DFT results

Task: estimate the r2SCAN+U result for Li5Ni4MnO10 [P-1].
Answer: energy separation between the spin-up and spin-down valence band maxima 0.81 eV and spin splitting between the conduction band edges 1.39 eV

Task: estimate the r2SCAN+rVV10 result for K4BiPu3S8 [R-3m].
Answer: energy separation between the spin-up and spin-down valence band maxima 1.42 eV and spin splitting between the conduction band edges 0.65 eV

Q: What does r2SCAN+rVV10 give for CeHICl [P6_3mc]?
A: The energy separation between the spin-up and spin-down valence band maxima is 1.69 eV and the spin splitting between the conduction band edges is 0.78 eV.

Task: estimate the r2SCAN+rVV10 result for C13H9CuN3O3S2 [P-1].
Answer: energy separation between the spin-up and spin-down valence band maxima 0.04 eV and spin splitting between the conduction band edges 0.45 eV

Q: What does r2SCAN meta-GGA give for olivine-type NaYbGeO4?
A: The energy separation between the spin-up and spin-down valence band maxima is 0.40 eV and the spin splitting between the conduction band edges is 2.93 eV.

Q: What does r2SCAN+U give for Ba2Fe2AlF11 [P3_2]?
A: The energy separation between the spin-up and spin-down valence band maxima is 0.05 eV and the spin splitting between the conduction band edges is 0.05 eV.

Q: What does r2SCAN+U give for NiCoPuO6 [P-31c]?
A: The energy separation between the spin-up and spin-down valence band maxima is 0.48 eV and the spin splitting between the conduction band edges is 0.37 eV.

Task: estimate the r2SCAN+U result for MgV4O10·4H2O [P-1].
Answer: energy separation between the spin-up and spin-down valence band maxima 1.98 eV and spin splitting between the conduction band edges 0.12 eV

Q: What does r2SCAN+rVV10 give for C8H12CuN6O4 [P-1]?
A: The energy separation between the spin-up and spin-down valence band maxima is 0.68 eV and the spin splitting between the conduction band edges is 0.89 eV.

Q: What does r2SCAN+U+rVV10 give for MgMnCl6 [C2]?
A: The energy separation between the spin-up and spin-down valence band maxima is 0.05 eV and the spin splitting between the conduction band edges is 1.79 eV.

Q: What does r2SCAN+rVV10 give for RbPu2SbS8 [Cm]?
A: The energy separation between the spin-up and spin-down valence band maxima is 0.42 eV and the spin splitting between the conduction band edges is 1.24 eV.

Q: What does r2SCAN+U give for Ce3CmZr4O14 [R-3m]?
A: The energy separation between the spin-up and spin-down valence band maxima is 2.65 eV and the spin splitting between the conduction band edges is 0.09 eV.

Task: estimate the r2SCAN+U result for Cu2InCrO4 [P-3m1].
Answer: energy separation between the spin-up and spin-down valence band maxima 0.08 eV and spin splitting between the conduction band edges 0.14 eV

Q: What does r2SCAN+U+rVV10 give for Cs2LiTiCl6 [Immm]?
A: The energy separation between the spin-up and spin-down valence band maxima is 1.56 eV and the spin splitting between the conduction band edges is 0.66 eV.

Task: estimate the r2SCAN+U result for LiWF6 [P-1].
Answer: energy separation between the spin-up and spin-down valence band maxima 3.81 eV and spin splitting between the conduction band edges 0.47 eV

Q: What does r2SCAN+rVV10 give for C24H36N2NiO8 [P1]?
A: The energy separation between the spin-up and spin-down valence band maxima is 0.56 eV and the spin splitting between the conduction band edges is 0.75 eV.